Calculated properties

r2SCAN+D3(BJ) predicts that TaSe2 in R-3m (+3% biaxial strain in the (0001) plane, other dimensions held) has a lowest optical phonon frequency at Γ (imaginary shown as negative) of 142.0 cm-1. MACE-MPA-0 (machine-learned potential) predicts that Hf2Co in I4/mcm has a formation energy per atom of -0.30 eV per atom. MACE-MPA-0 (machine-learned potential) predicts that PdPt$_2$Sn$_4$ in Cm, monoclinic has a compression modulus of 95 GPa. GGA-PBEsol gives WTaMoRu in P4mm, tetragonal an average volume per atom of 15.5 Å³ per atom. GGA-PBEsol gives CaHfN$_2$ in P4/nmm, tetragonal an average volume per atom of 15.4 Å³ per atom. PET-OMAD-S (machine-learned potential) gives Ga4PBi2Sb in R3m a formation energy per atom of -0.03 eV per atom. PET-MAD-S 1.6 (machine-learned potential) gives ZrCuPdAl in F-43m, cubic a formation energy per atom of -0.62 eV per atom. MACE-MPA-0 (machine-learned potential) gives YRu$_2$GeSi in I4mm, tetragonal a compression modulus of 125 GPa. r²SCAN gives Ga$_2$AlPAs$_2$ in P3m1, trigonal ((0001)-plane biaxial strain: +1.5%) an out-of-plane strain ε$_⊥$ for the (0001) orientation of -0.669 %. DFT-LDA gives HgCd$_2$Sn$_2$Te$_5$ in Imm2, orthorhombic an average volume per atom of 28.0 Å³ per atom. GGA-PBEsol predicts that In2GaAlP3As in Cm has an average volume per atom of 23.3 Å³ per atom. GGA-PBEsol predicts that D022 VAl3 in I4/mmm has an average volume per atom of 14.4 Å³ per atom.